First-principles data

Q: What does LDA give for the (11$\bar{2}$0) face of Al$_{4}$Cu$_{2}$Ni$_{3}$Pt (P3m1, trigonal) (thickness t = 6.0 Å)?
A: The density of states within about 0.2 eV of the Fermi level is 0.532 states/eV per atom.